crystal, symmetry, case, theory, remark, result
Rb2ZrCl6, R-3, +1.2% biaxial strain in the (11-20) plane, PET-MAD-S 1.6+D3(BJ) (machine-learned potential), -, strain-induced change in total energy 0.513 meV atom⁻¹; average in-plane stress (tensile positive) 0.276 GPa
HfS₃, "P2₁/m, monoclinic", under uniaxial strain of +1% in the [100] direction, r²SCAN+D3(BJ), -, "strain-induced change in total energy 0.689 meV atom⁻¹; σ (uniaxial, tension positive) 1.057 GPa"
CaSn2, P-3m1, +4.5% uniaxial strain along [11-20], LAK, -, "strain-induced change in total energy 5.852 meV atom⁻¹; σ (uniaxial, tension positive) 1.375 GPa"
Cd₃Zn₂Se₂Te₃, "Imm2, orthorhombic", ε_biax = +1% in the (010) plane, DFT (LDA), -, strain-induced change in total energy 1.562 meV atom⁻¹; average in-plane stress (tensile positive) 0.867 GPa
4H-Ag, -, under uniaxial strain of -2.4% in the [112̄0] direction, hybrid DFT (HSE06), doubtful, strain-induced change in total energy 2.200 meV atom⁻¹
MgZnTe₂, "P4̄m2, tetragonal", "under uniaxial strain of +2.4% in the [001] direction, other dimensions fixed", DFT (r2SCAN), -, "strain-induced change in total energy 3.227 meV atom⁻¹; σ (uniaxial, tension positive) 1.443 GPa"
2H-WTe₂, -, "under uniaxial strain of +1.6% in the [0001] direction, other dimensions fixed", r²SCAN+rVV10, -, "strain-induced change in total energy 0.822 meV atom⁻¹; σ (uniaxial, tension positive) 0.611 GPa"
In₄AlP₄Sb, "Imm2, orthorhombic", "under uniaxial strain of +1.5% in the [010] direction, other dimensions fixed", DFT-PBEsol, -, "strain-induced change in total energy 2.024 meV atom⁻¹; σ (uniaxial, tension positive) 1.651 GPa"
wurtzite ZnS, -, under uniaxial strain of -2.4% in the [112̄0] direction, DFT-PBEsol, -, "strain-induced change in total energy 3.490 meV atom⁻¹; σ (uniaxial, tension positive) -2.326 GPa"
GaAl₂P₃, "P3m1, trigonal", under uniaxial strain of -1.6% in the [0001] direction, AM05, -, "strain-induced change in total energy 2.494 meV atom⁻¹; σ (uniaxial, tension positive) -2.410 GPa"
Si2GeSn, Fmm2, +1.5% uniaxial strain along [001], hybrid DFT (HSE06), "doubtful: the k-mesh, or the interpolation on it, may be too coarse", "strain-induced change in total energy 2.138 meV atom⁻¹; σ (uniaxial, tension positive) 1.915 GPa"
B₃N₂P, "Imm2, orthorhombic", ε_biax = +3.6% in the (100) plane, GFN1-xTB (tight binding), -, strain-induced change in total energy 41.46 meV atom⁻¹; average in-plane stress (tensile positive) 22.22 GPa
Li₂ClI, "I4̄2d, tetragonal", ε_biax = +1.5% in the (001) plane, vdW-DF3-opt1, -, strain-induced change in total energy 0.509 meV atom⁻¹; average in-plane stress (tensile positive) 0.230 GPa
Ag2ZnSiS4, Pmn21, -2% biaxial strain in the (001) plane, PET-OMat-S (machine-learned potential), -, strain-induced change in total energy 5.742 meV atom⁻¹; average in-plane stress (tensile positive) -2.234 GPa
hexagonal Ga2S3, P61, +2% biaxial strain in the (11-20) plane, DFT-PBEsol, -, strain-induced change in total energy 4.546 meV atom⁻¹; average in-plane stress (tensile positive) 1.651 GPa
B1 TiC, -, "under uniaxial strain of +2% in the [111] direction, other dimensions fixed", MEAM (force field), -, "strain-induced change in total energy 5.396 meV atom⁻¹; σ (uniaxial, tension positive) 7.871 GPa"
B₂NP, "P3m1, trigonal", "biaxially strained by +3% in the (112̄0) plane, cell otherwise fixed", MACE-MPA-0 (machine-learned potential), -, strain-induced change in total energy 26.89 meV atom⁻¹; average in-plane stress (tensile positive) 15.72 GPa
Au2CuSn, R3m, -1% biaxial strain in the (10-10) plane, DFT (r2SCAN), doubtful, strain-induced change in total energy 1.079 meV atom⁻¹
CaMgAgY, "F4̄3m, cubic", under uniaxial strain of +1.2% in the [110] direction, PET-OMat-S (machine-learned potential), -, "strain-induced change in total energy 0.560 meV atom⁻¹; σ (uniaxial, tension positive) 0.580 GPa"
GeS₂, "Fdd2, orthorhombic", under uniaxial strain of -1.6% in the [010] direction, PET-OMAD-S (machine-learned potential), -, "strain-induced change in total energy 1.094 meV atom⁻¹; σ (uniaxial, tension positive) -0.829 GPa"
Cd₅ZnSeS₃Te₂, "Cm, monoclinic", ε_biax = -1% in the (010) plane, DFT (r2SCAN), -, strain-induced change in total energy 1.320 meV atom⁻¹; average in-plane stress (tensile positive) -0.752 GPa
half-Heusler TiPtGe, "F4̄3m, cubic", ε_biax = +3% in the (110) plane, DFT-PBEsol, -, strain-induced change in total energy 24.04 meV atom⁻¹; average in-plane stress (tensile positive) 7.341 GPa
half-Heusler HfPtGe, -, under uniaxial strain of +2.4% in the [001] direction, DFT (LDA), -, "strain-induced change in total energy 4.156 meV atom⁻¹; σ (uniaxial, tension positive) 3.019 GPa"
BaTiNb₂O₈, "P3̄m1, trigonal", under uniaxial strain of -1.5% in the [112̄0] direction, DFT-PBEsol, -, "strain-induced change in total energy 0.971 meV atom⁻¹; σ (uniaxial, tension positive) -1.227 GPa"
Ba₂Ag₂S₂Se, "C2/m, monoclinic", "biaxially strained by +3% in the (001) plane, cell otherwise fixed", DFT-PBEsol, -, strain-induced change in total energy 16.06 meV atom⁻¹; average in-plane stress (tensile positive) 2.871 GPa
MgCd₃SeTe₃, "R3m, rhombohedral", "[112̄0], [0001] shear strain component = +1.2%", PET-OMat-S (machine-learned potential), -, strain-induced change in total energy 0.180 meV atom⁻¹; τ 0.143 GPa
CdNiC2O6, R-3, -1% biaxial strain in the (0001) plane, SevenNet-0 (machine-learned potential), -, strain-induced change in total energy 1.273 meV atom⁻¹; average in-plane stress (tensile positive) -1.923 GPa
α-SnS, Pnma, "+2% uniaxial strain along [001], other dimensions held", optPBE-vdW, -, "strain-induced change in total energy 0.799 meV atom⁻¹; σ (uniaxial, tension positive) 0.554 GPa"
CaZn₂P₂, "P3̄m1, trigonal", under uniaxial strain of +1.5% in the [112̄0] direction, DFT-PBEsol, -, "strain-induced change in total energy 1.804 meV atom⁻¹; σ (uniaxial, tension positive) 2.070 GPa"
Sc₃CoAl₃Ge₂, "P6̄2m, hexagonal", ε_biax = +0.5% in the (101̄0) plane, SevenNet-l3i5 (machine-learned potential), -, strain-induced change in total energy 0.425 meV atom⁻¹; average in-plane stress (tensile positive) 0.798 GPa
GaAlP₂, "P3m1, trigonal", "under uniaxial strain of +3% in the [112̄0] direction, other dimensions fixed", DFT-PBEsol, -, "strain-induced change in total energy 8.406 meV atom⁻¹; σ (uniaxial, tension positive) 4.352 GPa"
zircon-type HfSiO₄, -, ε_biax = +1% in the (100) plane, DFT-PBEsol, -, strain-induced change in total energy 3.592 meV atom⁻¹; average in-plane stress (tensile positive) 5.240 GPa